We ran r2SCAN with HSE06's shift on amorphous Zr63Al27Hf10 oxynitride with 50% N (remark: a learned potential made the glass) and found that its computed Tauc gap is 3.17 eV and its optical constant n at 633 nm is 2.452. We ran r2SCAN+rVV10 on a-Si0.95H0.05 (2.312 g/cm3) (remark: a learned potential made the glass) and found that its elastic modulus is 112 GPa, its mean nearest-neighbour bond distance is 2.349 Å, its energy of formation from the elements is 0.260 eV/atom and its P is 1.3 GPa. We ran r2SCAN+rVV10 on a-Ge50S16Te34 (remark: a learned potential made the glass) and found that its gravimetric density is 4.978 g cm⁻³, its elastic modulus is 31.5 GPa, its average CN is 3.03, its mean nearest-neighbour bond distance is 2.590 Å and its energy of formation from the elements is -0.00346 eV/atom. When a-Ti0.47La0.2Al0.18Nb0.15O1.885 is calculated with DFT-r2SCAN (remark: a learned potential made the glass), the static relative permittivity ε_r is 22.4. When amorphous Si86B14 oxynitride with 5% N is calculated with DFT-r2SCAN (remark: a learned potential made the glass), the static relative permittivity ε_r is 3.96. When a-Ti0.8Nb0.2O2.1 is calculated with r2SCAN+rVV10 (remark: a learned potential made the glass), the gravimetric density is 4.109 g cm⁻³, the elastic modulus is 111 GPa, the ⟨CN_cation⟩ is 5.65, the mean nearest-neighbour bond distance is 1.951 Å and the energy of formation from the elements is -3.19 eV/atom. We ran r2SCAN+rVV10 on a-Sb19Se76Te5 (remark: a learned potential made the glass) and found that its gravimetric density is 4.853 g cm⁻³, its elastic modulus is 16.6 GPa, its mean nearest-neighbour bond distance is 2.540 Å and its energy of formation from the elements is -0.0263 eV/atom. We ran r2SCAN+rVV10 on a-Si0.61Y0.39OxNy (N/(N+O) = 0.2) (remark: a learned potential made the glass) and found that its gravimetric density is 3.703 g cm⁻³, its elastic modulus is 103 GPa, its ⟨CN_cation⟩ is 4.90, its mean nearest-neighbour bond distance is 1.998 Å and its energy of formation from the elements is -2.90 eV/atom.